formula	symmetry	case	functional	remark	result
monoclinic CsCl₂	C2/m, No. 12	(0 1 0) facet, 9.4 Å film	hybrid DFT (HSE06)	-	E_vac − E_VBM 6.61 eV
La2Ir2RhHg	C2/m	-	PBEsol+DMFT	doubtful: the result may have an error that comes from the set-up or the analysis	quasiparticle mass renormalisation 1.036
HfZr3NbN5	R3m	-	SG4	-	near-Fermi-level density of states (DOS, window half-width ≈ 0.4 eV) 0.336 states/eV per atom
monoclinic SnZnCu₂Se₃Te	Cm, No. 8	-	hybrid DFT (HSE06)	-	near-Fermi-level density of states (DOS, window half-width ≈ 0.4 eV) 0.013 states/eV per atom
orthorhombic AlCuPt₂	Pmmm, No. 47	point defect V_Al⁰, 32-atom cell, from the pure elements	DFT-PBEsol	doubtful	formation enthalpy 3.31 eV
rhombohedral MoZrTi₂C₄	R3m, No. 160	point defect Lu_Zr, 1 in 4	DFT (r2SCAN)	-	unit cell dimension a 3.130 Å; unit-cell parameter c 30.83 Å; mean distance between the dopant and its 6 nearest neighbours 2.322 Å; atomic volume change ΔΩ/Ω0 0.340 %
tetragonal Mo₃VTa₂	P4/mmm, No. 123	(1 0 1) facet, 9.0 Å film	r2SCAN+SOC	-	calculated band gap 0.00 eV
orthorhombic Co₅Ti	Cmmm, No. 65	-	MACE-MPA-0 (machine-learned potential)	without LO-TO splitting	highest-frequency Γ mode without LO–TO splitting 241 1/cm
orthorhombic FeZr₂Sc	Pnma, No. 62	-	SCAN+rVV10	doubtful: it includes the strain energy of another functional's geometry	E_form -0.04 eV per atom
tetragonal PtFe₂	I4₁/amd, No. 141	-	MACE-MPA-0 (machine-learned potential)	-	V/N 13.5 A^3/atom
trigonal SrLi₂Se₂	P-3m1, No. 164	point defect V_Se⁰, 30-atom cell	PBEsol0	doubtful	calculated width of the largest electronic gap close to EF 2.062 eV
triclinic Pt₂Ca₅	P-1, No. 2	point defect Sc_Ca (10-fold site), 1 in 20	HSEsol	-	near-Fermi-level density of states (DOS, window half-width ≈ 0.4 eV) 0.475 states/eV per atom